- gaseous HfBr4, name: hafnium tetrabromide: ωB97M-V without VV10//ωB97X-D3(BJ) permanent dipole moment (PDM) 0.01 D
- B–Lu pair (neutral atoms, isolated), most stable electronic state found, plus sign indicates excess positive charge on the Lu side: scalar-relativistic r²SCAN electric dipole moment at an internuclear distance of 0.45 Å 0.56 D, electric dipole moment at an internuclear distance of 0.5 Å 0.71 D, electric dipole moment at an internuclear distance of 0.6 Å 1.33 D, electric dipole moment at an internuclear distance of 0.7 Å 2.19 D, electric dipole moment at an internuclear distance of 0.8 Å 3.02 D, electric dipole moment at an internuclear distance of 0.9 Å 3.76 D